Crystal  Symmetry  System  Theory  Remark  Result
YFrO<sub>2</sub>  P6<sub>3</sub>/mmc  (11-20) surface, 5.3 Å film  r²SCAN  -  ⟨d<sub>NN</sub>⟩ 2.377 angstrom; slab thickness between the outermost nuclei 5.143 angstrom; shortest interatomic distance 2.164 angstrom
InAu<sub>2</sub>Y  -  (110)-oriented film, about 7 Å thick, with Cu for the outermost Au  GGA-PBEsol  -  ⟨d<sub>NN</sub>⟩ 2.847 angstrom; z<sub>max</sub> − z<sub>min</sub> of the atomic positions 4.771 angstrom; distance from a substituent to the closest unsubstituted atom of the slab 2.770 angstrom
Rb<sub>2</sub>Se<sub>5</sub>  C2/m  (010) surface, 12.7 Å film  HSE  -  ⟨d<sub>NN</sub>⟩ 2.670 angstrom; slab thickness between the outermost nuclei 12.46 angstrom; shortest interatomic distance 2.327 angstrom
Hg<sub>2</sub>Rb<sub>4</sub>O  C2/m  (010) surface, 4.2 Å film  r²SCAN  -  ⟨d<sub>NN</sub>⟩ 2.668 angstrom; slab thickness between the outermost nuclei 2.867 angstrom; shortest interatomic distance 2.546 angstrom
CuNi<sub>2</sub>Ru  P4/mmm  (110) surface, 5.4 Å film  r²SCAN  -  ⟨d<sub>NN</sub>⟩ 2.462 angstrom; slab thickness between the outermost nuclei 3.582 angstrom; shortest interatomic distance 2.440 angstrom
CdTlBr<sub>3</sub>  Pnma  (010) surface, 8.2 Å film  GGA-PBEsol  -  ⟨d<sub>NN</sub>⟩ 2.690 angstrom; shortest interatomic distance 2.552 angstrom
HgZn3SSe3  Cm  (010) surface, 6.0 Å film  HSE  -  ⟨d<sub>NN</sub>⟩ 2.388 angstrom; slab thickness between the outermost nuclei 4.606 angstrom; shortest interatomic distance 2.275 angstrom
Sr2GeAsSb  P-1  (010) surface, 14.0 Å film  r²SCAN  -  ⟨d<sub>NN</sub>⟩ 2.754 angstrom; slab thickness between the outermost nuclei 12.16 angstrom; shortest interatomic distance 2.417 angstrom
SrZn2F6  C2/m  (010) surface, 6.0 Å film  HSE  -  ⟨d<sub>NN</sub>⟩ 2.010 angstrom; slab thickness between the outermost nuclei 4.903 angstrom; shortest interatomic distance 1.854 angstrom
Pt<sub>4</sub>Rh  I4/m  (110) surface, 8.7 Å film  r²SCAN  -  ⟨d<sub>NN</sub>⟩ 2.669 angstrom; slab thickness between the outermost nuclei 7.513 angstrom; shortest interatomic distance 2.632 angstrom
D1a Ni<sub>4</sub>W  -  (101) surface, 9.0 Å film  r²SCAN  -  ⟨d<sub>NN</sub>⟩ 2.433 angstrom; slab thickness between the outermost nuclei 8.135 angstrom; shortest interatomic distance 2.407 angstrom
SrSeO3  Pnma  (100) surface, 6.2 Å film  HSE  -  ⟨d<sub>NN</sub>⟩ 1.871 angstrom; slab thickness between the outermost nuclei 4.543 angstrom; shortest interatomic distance 1.667 angstrom
SnNi<sub>2</sub>Pu<sub>2</sub>  P4/mbm  (100) surface, 3.5 Å film  GGA-PBEsol  not the ground state  ⟨d<sub>NN</sub>⟩ 2.484 angstrom; slab thickness between the outermost nuclei 2.584 angstrom; shortest interatomic distance 2.343 angstrom
Hg<sub>4</sub>MgSe<sub>5</sub>  I-4m2  (100) surface, 4.3 Å film  r²SCAN  -  ⟨d<sub>NN</sub>⟩ 2.570 angstrom; slab thickness between the outermost nuclei 2.964 angstrom; shortest interatomic distance 2.505 angstrom
Ta3Cr  P4/mmm  (110) surface, 4.5 Å film  r²SCAN  -  ⟨d<sub>NN</sub>⟩ 2.535 angstrom; slab thickness between the outermost nuclei 2.092 angstrom; shortest interatomic distance 2.469 angstrom
tellurium-I  -  (0001) surface, 7.9 Å film  GGA-PBEsol  -  ⟨d<sub>NN</sub>⟩ 2.945 angstrom; slab thickness between the outermost nuclei 5.565 angstrom; shortest interatomic distance 2.945 angstrom
Y3GeTe2  C2/m  (010) surface, 12.7 Å film  r²SCAN  -  ⟨d<sub>NN</sub>⟩ 2.932 angstrom; slab thickness between the outermost nuclei 10.90 angstrom; shortest interatomic distance 2.859 angstrom
Pd<sub>3</sub>Mg<sub>2</sub>Sb  P-3m1  (11-20) surface, 9.1 Å film  r²SCAN  -  ⟨d<sub>NN</sub>⟩ 2.681 angstrom; slab thickness between the outermost nuclei 7.085 angstrom; shortest interatomic distance 2.609 angstrom
AlFe<sub>3</sub>Y<sub>2</sub>  P6<sub>3</sub>/mmc  (10-10) surface, 8.9 Å film  r²SCAN  -  ⟨d<sub>NN</sub>⟩ 2.665 angstrom; slab thickness between the outermost nuclei 7.850 angstrom; shortest interatomic distance 2.382 angstrom
Y3CBi  P4/mbm  (101) surface, 7.9 Å film  r²SCAN  -  ⟨d<sub>NN</sub>⟩ 2.478 angstrom; slab thickness between the outermost nuclei 7.576 angstrom; shortest interatomic distance 2.163 angstrom
Ti<sub>2</sub>Se  C2/m  (110) surface, 9.8 Å film  r²SCAN  -  ⟨d<sub>NN</sub>⟩ 2.554 angstrom; slab thickness between the outermost nuclei 9.316 angstrom; shortest interatomic distance 2.467 angstrom
CdMgS<sub>2</sub>  Cm  (010) surface, 10.2 Å film  HSE  -  ⟨d<sub>NN</sub>⟩ 2.433 angstrom; slab thickness between the outermost nuclei 8.505 angstrom; shortest interatomic distance 2.360 angstrom
Sn5As4P  I4/mmm  (110) surface, 11.3 Å film  r²SCAN  -  ⟨d<sub>NN</sub>⟩ 2.749 angstrom; slab thickness between the outermost nuclei 9.050 angstrom; shortest interatomic distance 2.640 angstrom
Hg<sub>3</sub>Sr  P6<sub>3</sub>/mmc  (0001) surface, 10.2 Å film  r²SCAN  -  ⟨d<sub>NN</sub>⟩ 3.257 angstrom; slab thickness between the outermost nuclei 8.063 angstrom; shortest interatomic distance 3.210 angstrom